SrBaF2I2 (R-3m) by WC => calculated band gap 2.2 eV
SnSi2Ge3 (P3m1), -1% uniaxial strain along [1-100] by r²SCAN => calculated band gap 0.2 eV